First-principles data

## TiMoS2Se2 [P3m1, trigonal], fixed WMoS2Se2 cell
PBE+D3(BJ) results
mean nearest-neighbour distance: 2.450 Å
average distance from the Ti site to its 6 nearest neighbors: 2.486 Å

## Sn3GeSi2N8 [Pm, monoclinic], -2.25% equibiaxial strain in (001), other strain components zero
DFT-PBE results
mean nearest-neighbour distance: 1.837 Å
shortest Sn–neighbor distance in the first coordination shell: 1.976 Å
longest center-to-vertex distance in the Sn coordination polyhedron: 2.084 Å

## MoCo2B4 [Immm, orthorhombic], -3% strain along [001], no Poisson relaxation
DFT-PBE results
mean nearest-neighbour distance: 1.907 Å
shortest B–neighbor distance in the first coordination shell: 1.770 Å
longest center-to-vertex distance in the B coordination polyhedron: 2.035 Å

## VWO5 [I4mm, tetragonal], fixed HfWO5 cell
DFT-PBEsol results
mean nearest-neighbour distance: 1.907 Å
average distance from the V site to its 5 nearest neighbors: 1.939 Å

## Al4Se3S [Cm, monoclinic], fixed Ga4Se3S cell
r2SCAN+D3(BJ) results
mean nearest-neighbour distance: 2.393 Å
average distance from the Al site to its 4 nearest neighbors: 2.448 Å

## chromium(III) oxychloride, 2D sheet, ε_biax = +1.6% in plane
DFT-PBEsol results
mean nearest-neighbour distance: 2.100 Å
out-of-plane distance between the outermost atoms: 4.979 Å
shortest O–neighbor distance in the first coordination shell: 1.994 Å
longest center-to-vertex distance in the O coordination polyhedron: 2.023 Å

## AgAu2 [Cmcm, orthorhombic], +1% equibiaxial strain in (001), other strain components zero
DFT-PBE results
mean nearest-neighbour distance: 2.939 Å
shortest Ag–neighbor distance in the first coordination shell: 2.945 Å
longest center-to-vertex distance in the Ag coordination polyhedron: 2.960 Å

## Cu2TlSe2 [I4/mmm], on the lattice of Ag2TlSe2
DFT (r2SCAN) results
mean nearest-neighbour distance: 2.726 Å
average distance from the Cu site to its 8 nearest neighbors: 2.701 Å

## GeSnSSe3, 2D sheet, fixed TiSnSSe3 cell
DFT-PBE results
mean nearest-neighbour distance: 2.582 Å
out-of-plane distance between the outermost atoms: 3.181 Å
average distance from the Ge site to its 6 nearest neighbors: 2.574 Å

## In4Ga2P3As3 [Cm], +2% uniaxial strain along [001], other dimensions held
DFT (r2SCAN) results
mean nearest-neighbour distance: 2.477 Å
shortest P–neighbor distance in the first coordination shell: 2.378 Å
longest center-to-vertex distance in the P coordination polyhedron: 2.605 Å

## Mg3Al2N4 [C2/c, monoclinic], -2.25% equibiaxial strain in (010), other strain components zero
DFT-PBEsol results
mean nearest-neighbour distance: 1.949 Å
shortest N–neighbor distance in the first coordination shell: 1.839 Å
longest center-to-vertex distance in the N coordination polyhedron: 2.279 Å

## SnBrI, 2D sheet
DFT-PBEsol results
mean nearest-neighbour distance: 3.040 Å
out-of-plane distance between the outermost atoms: 3.495 Å
cell parameter a: 4.367 Å
average distance from the Sn site to its 6 nearest neighbors: 3.070 Å